Calculated properties

sinoite (disilicon dinitride oxide), fluorine at the oxygen position complexed with fluorine at the oxygen position (F$_\text{O}$–F$_\text{O}$), charge -1, spin 1/2, about Cs symmetry, nucleus: F with 2 Si at 1.91 to 1.92 Å, part of the defect, 1.91 Å from the atom with the most spin; HSE06 (remark: this charge is never the stable one; in a test radical the isotropic part was over 25% off the all-electron value); isotropic part of the fluorine-19 hyperfine coupling 468 MHz; anisotropic ¹⁹F hyperfine constant b (A∥ = a + 2b) 145 MHz
hafnium zirconate (HfZrO$_{4}$) [Pc], aluminum at the zirconium position complexed with fluorine at the oxygen position (Al$_\text{Zr}$–F$_\text{O}$), polar orthorhombic phase, Hf and Zr in alternate (001) planes, charge +1, spin 1/2, on the O site with 2 Hf and 1 Zr at a mean 2.11 Å, about C1 symmetry, nucleus: F with 2 Hf at 2.11 to 2.26 Å and 1 Al at 2.29 Å, part of the defect, 2.92 Å from the atom with the most spin; HSE06 (remark: a lower, rearranged state exists; in a test radical the isotropic part was over 25% off the all-electron value); isotropic part of the fluorine-19 hyperfine coupling -8.48 MHz; anisotropic ¹⁹F hyperfine constant b (A∥ = a + 2b) 1.85 MHz